{"formula": "hexagonal Si₂W", "sg": "P6₂22, #180", "xc": "r2SCAN meta-GGA", "average linear thermal expansion coefficient at 100 K [×10⁻⁶ K⁻¹]": 3.2, "average linear thermal expansion coefficient at 200 K [×10⁻⁶ K⁻¹]": 6.0, "average linear thermal expansion coefficient at 300 K [×10⁻⁶ K⁻¹]": 7.1, "average linear thermal expansion coefficient at 400 K [×10⁻⁶ K⁻¹]": 7.6, "average linear thermal expansion coefficient at 500 K [×10⁻⁶ K⁻¹]": 7.8, "average linear thermal expansion coefficient at 700 K [×10⁻⁶ K⁻¹]": 8.1, "experimental value": "Si2W (tetragonal, I4/mmm): linear thermal expansion coefficient = 8.2 10⁻⁶/K"}
{"formula": "cementite-type CCo₃", "xc": "r2SCAN meta-GGA", "percent expansion of the a axis for 1% volume expansion": 0.27, "Δb/b (%) per 1% ΔV/V": 0.40, "percent c-axis strain at 1% volumetric strain": 0.34}
{"formula": "rhombohedral In₃Te₈TiY₃", "sg": "R3̄m, #166", "xc": "r²SCAN+rVV10", "vibrational Helmholtz free energy at 50 K [meV atom⁻¹]": 17, "vibrational Helmholtz free energy at 100 K [meV atom⁻¹]": 9, "vibrational Helmholtz free energy at 200 K [meV atom⁻¹]": -21, "vibrational Helmholtz free energy at 298 K [meV atom⁻¹]": -63, "vibrational Helmholtz free energy at 600 K [meV atom⁻¹]": -237, "vibrational Helmholtz free energy at 1000 K [meV atom⁻¹]": -527}
{"formula": "tetragonal Ge₂O₇Sr₃", "sg": "I4/mmm, #139", "case": "absolute temperature 600 K", "xc": "r2SCAN meta-GGA", "3rd-order/2nd-order force ratio in percent for thermal displacements with classical statistics": 19, "four-phonon scattering as a percentage of all scattering of heat-carrying phonons": 11, "tunnelling contribution as a percentage of thermal conductivity": 18}
{"formula": "orthorhombic AlNaO₂", "sg": "Pna2₁, #33", "xc": "r2SCAN meta-GGA", "C11 [GPa]": 143, "C12 [GPa]": 84.8, "C13 [GPa]": 32.8, "C22 [GPa]": 151, "C23 [GPa]": 67.2, "C33 [GPa]": 145}
{"formula": "monoclinic CsO₃", "sg": "P2₁/c, #14", "xc": "r2SCAN meta-GGA", "Cs RMS displacement per axis at 0 K [Å]": 0.052, "O RMS displacement per axis at 0 K [Å]": 0.090}
{"formula": "orthorhombic MgO₄Se", "sg": "Cmce, #64", "case": "absolute temperature 300 K", "xc": "r2SCAN meta-GGA", "κ_L,a [W/m·K]": 2.1, "lattice thermal conductivity along the b axis [W/m·K]": 2.2, "lattice thermal conductivity κ_l in the c direction [W/m·K]": 2.3}
{"formula": "Ga3Al2P3S3", "sg": "Pmm2", "xc": "r2SCAN meta-GGA", "remark": "signs depend on the cell's orientation", "ionic contribution to the Pockels coefficient r51 [pm/V]": -0.19, "ionic contribution to the Pockels coefficient r13 [pm/V]": -0.24, "ionic contribution to the Pockels coefficient r23 [pm/V]": 0.47, "ionic contribution to the Pockels coefficient r42 [pm/V]": 0.51, "ionic contribution to the Pockels coefficient r33 [pm/V]": 0.08}
{"formula": "trigonal CHf₆O", "sg": "P3̄1c, #163", "case": "O 1s core electrons, reference: IrO2, in space group 136", "xc": "r2SCAN meta-GGA", "electron binding energy with the Fermi level taken as zero [eV]": 531.78, "binding energy shift ΔE_B [eV]": 1.78, "initial-state shift [eV]": 1.20, "final-state screening contribution to the chemical shift [eV]": 0.58}
{"formula": "monoclinic AgP₃Se₆", "sg": "C2, #5", "xc": "r²SCAN+rVV10", "V/N [A^3/atom]": 23.9}
{"formula": "Ba2Se3S", "sg": "P1", "xc": "r²SCAN+rVV10", "phonon cut-off frequency ν_max [cm-1]": 369, "ω_LO,max at Γ [cm-1]": 358, "phonon band centre [cm-1]": 121, "Θ_D from the first moment of the phonon DOS [K]": 233, "largest gap in the phonon spectrum [cm-1]": 101, "zero-point vibrational energy (ZPVE) [meV atom⁻¹]": 22.6}
{"formula": "PaTiI6", "sg": "P-31m", "xc": "r²SCAN+U+rVV10", "average vibrational frequency of the protactinium atoms [cm-1]": 96, "average vibrational frequency of the titanium atoms [cm-1]": 169, "average vibrational frequency of the iodine atoms [cm-1]": 78}
{"formula": "rhombohedral In₆O₁₂Re", "sg": "R3̄, #148", "xc": "r²SCAN and HSE06", "highest LO frequency of the IR-active modes [cm-1]": 707}
{"formula": "L12 Cu₃Pd", "xc": "r2SCAN meta-GGA", "scattering efficiency of the strongest Raman-active phonon [×10⁻⁹ per cm per sr]": 0, "total Raman efficiency S_tot [×10⁻⁹ per cm per sr]": 0}
{"formula": "tetragonal ILuO", "sg": "P4/nmm, #129", "case": "absolute temperature 300 K", "xc": "r²SCAN+rVV10", "lattice thermal conductivity (k_L) [W/m·K]": 4.8, "isotopically pure κ_ph [W/m·K]": 4.8, "phonon thermal conductivity for a grain size of 100 nm [W/m·K]": 3.7, "lattice thermal diffusivity [mm²/s]": 3.0, "C_V [MJ/(m³ K)]": 1.61, "mode-heat-capacity-weighted average anharmonic linewidth as a percentage of frequency": 2.2}
{"formula": "wolframite-type MgMoO₄", "case": "electrons in the conduction band", "xc": "HSE06 with spin–orbit coupling", "thermopower at 300 K for a doping level of 1e+18 cm⁻³ [μV K⁻¹]": -580, "thermopower at 300 K for a doping level of 1e+19 cm⁻³ [μV K⁻¹]": -383, "thermopower at 300 K for a doping level of 1e+20 cm⁻³ [μV K⁻¹]": -197, "thermopower at 300 K for a doping level of 1e+21 cm⁻³ [μV K⁻¹]": -71}
{"formula": "1T-Te₂Zr", "case": "p-type transport", "xc": "HSE06 with spin–orbit coupling", "thermopower at 900 K for a doping level of 1e+18 cm⁻³ [μV K⁻¹]": -35, "thermopower at 900 K for a doping level of 1e+19 cm⁻³ [μV K⁻¹]": -35, "thermopower at 900 K for a doping level of 1e+20 cm⁻³ [μV K⁻¹]": -30, "thermopower at 900 K for a doping level of 1e+21 cm⁻³ [μV K⁻¹]": 28}
{"formula": "La3AuSnS7", "sg": "P63", "xc": "r2SCAN meta-GGA", "powder d_eff [pm/V]": 7.77, "max. d_SHG (all polarizations parallel) [pm/V]": 9.06, "Miller's ratio [pm/V]": 0.035}
{"formula": "orthorhombic BaPdSb₂", "sg": "Cmcm, #63", "xc": "PBEsol with spin–orbit coupling", "a-axis resistivity at 300 K [uOhm cm]": 34, "b-axis resistivity at 300 K [uOhm cm]": 100, "c-axis resistivity at 300 K [uOhm cm]": 26}
{"formula": "Cd2OSe", "sg": "Cmc21", "case": "at 300 K", "xc": "r2SCAN meta-GGA", "intragranular κ_lat along the a axis (grain size 100 nm) [W/m·K]": 1.9, "lattice contribution to the thermal conductivity along b within one grain of size 100 nm [W/m·K]": 0.99, "κ_L ∥ c (within one 100 nm grain) [W/m·K]": 1.2}
{"formula": "cubic F₃HgNa", "sg": "P2₁3, #198", "xc": "r2SCAN meta-GGA", "Na RMS displacement per axis at 298 K [Å]": 0.131, "Hg RMS displacement per axis at 298 K [Å]": 0.122, "F RMS displacement per axis at 298 K [Å]": 0.143}
{"formula": "monoclinic CuNiO₁₂V₄", "sg": "C2, #5", "case": "absolute temperature 300 K", "xc": "r²SCAN+U", "lattice thermal conductivity (k_L) [W/m·K]": 2.3, "isotopically pure κ_ph [W/m·K]": 2.3, "phonon thermal conductivity for a grain size of 100 nm [W/m·K]": 2.0, "lattice thermal diffusivity [mm²/s]": 0.99, "C_V [MJ/(m³ K)]": 2.33, "mode-heat-capacity-weighted average anharmonic linewidth as a percentage of frequency": 4.1}
{"formula": "orthorhombic CdHgS₂", "sg": "Pna2₁, #33", "xc": "r²SCAN+rVV10", "remark": "without LO-TO splitting", "maximum zone-center phonon frequency (no LO-TO splitting) [cm-1]": 297}
{"formula": "rhombohedral BaF₆Pt", "sg": "R3̄, #148", "xc": "HSE06 hybrid DFT", "electronic part of the relative permittivity (ε_el)": 2.63, "refractive index (RI)": 1.62, "optical birefringence": 0.070, "R (below E_g)": 0.056, "α_e [Å³ per formula unit]": 9.56}
{"formula": "tetragonal Ba₄In₂S₅Te₂", "sg": "P4/mbm, #127", "case": "absolute temperature 600 K", "xc": "r²SCAN+rVV10", "frequency ω at which the normalized cumulative κ_L of 100 nm grains reaches 50% [cm-1]": 35, "frequency ω at which the normalized cumulative κ_L of 100 nm grains reaches 90% [cm-1]": 92}
{"formula": "orthorhombic B₅BaF₃O₇", "sg": "Cmc2₁, #36", "xc": "r2SCAN meta-GGA", "remark": "signs depend on the cell's orientation", "electronic term of the EO tensor element r51 [pm/V]": 0.78, "electronic term of the EO tensor element r13 [pm/V]": 0.76, "electronic term of the EO tensor element r33 [pm/V]": -0.66, "electronic term of the EO tensor element r42 [pm/V]": -0.33, "electronic term of the EO tensor element r23 [pm/V]": -0.37}
{"formula": "hexagonal BaPt", "sg": "P6₃/mmc, #194", "case": "p-type transport", "xc": "HSE06 with spin–orbit coupling", "thermopower at 300 K for a doping level of 1e+18 cm⁻³ [μV K⁻¹]": -16, "thermopower at 300 K for a doping level of 1e+19 cm⁻³ [μV K⁻¹]": -16, "thermopower at 300 K for a doping level of 1e+20 cm⁻³ [μV K⁻¹]": -13, "thermopower at 300 K for a doping level of 1e+21 cm⁻³ [μV K⁻¹]": 25}
{"formula": "Ba5B4O10F2", "sg": "C2/c", "xc": "r2SCAN meta-GGA", "remark": "without LO-TO splitting", "maximum zone-center phonon frequency (no LO-TO splitting) [cm-1]": 1398}
{"formula": "rhombohedral Br₉Cs₃Tb₂", "sg": "R3̄c, #167", "xc": "r²SCAN+rVV10", "remark": "4f levels left out", "E_hull [meV atom⁻¹]": 0.0, "ρ [g cm⁻³]": 4.71}
{"formula": "Ni3Se4O10Cl2", "sg": "C2/m", "xc": "r²SCAN+U", "average vibrational frequency of the nickel atoms [cm-1]": 197, "average vibrational frequency of the selenium atoms [cm-1]": 250, "average vibrational frequency of the chlorine atoms [cm-1]": 201, "average vibrational frequency of the oxygen atoms [cm-1]": 429}
{"formula": "rhombohedral FH₆NaO₆Te", "sg": "R3, #146", "case": "absolute temperature 300 K", "xc": "r²SCAN+rVV10", "median MFP of heat-carrying phonons [nm]": 15, "median group velocity v_g of the heat carriers [km s⁻¹]": 2.5, "median relaxation time of heat-carrying phonons [ps]": 6.0}
{"formula": "monoclinic Ga₂Mg₂N₄Sr", "sg": "Cm, #8", "case": "p-type transport", "xc": "r²SCAN with spin–orbit coupling", "thermopower at 900 K for a doping level of 1e+18 cm⁻³ [μV K⁻¹]": 859, "thermopower at 900 K for a doping level of 1e+19 cm⁻³ [μV K⁻¹]": 661, "thermopower at 900 K for a doping level of 1e+20 cm⁻³ [μV K⁻¹]": 463, "thermopower at 900 K for a doping level of 1e+21 cm⁻³ [μV K⁻¹]": 267}